First-principles data

Compound  System  Method  Remark  Result
methyl-terminated OSG (SiCOH) with Me/Si = 1.0 (Si22C22O33H66 cell)  reaction Si-O + HBr → Si-Br + H-O of one molecule with one Si-O bond, pre-reactive complex, one typical scissile bond (1.63 Å), attack at Si bearing 3 O and 1 C, leaving-group O attached to 2 Si, angle at O of 148°  r2SCAN+rVV10  the glass is a bond-switching model  q_Bader(attacked Si) 3.15 e; Bader charge q(O) of the leaving atom -1.65 e; partial charge (Bader) on the molecule's Br -0.26 e; q_Bader(transferred H) 0.25 e
Sn-substituted CoSi2(110) (one Co replaced in the terminating Co/Si plane)  Sn displaced from the lattice site after relaxation  rev-vdW-DF2  this method missed its lab check on pure metals  substitution energy (Sn taken from solid α-Sn, Co returned to ferromagnetic solid Co) 0.43 eV; energy change on moving the impurity to this site from an equivalent site 3.8 Å below the surface -3.40 eV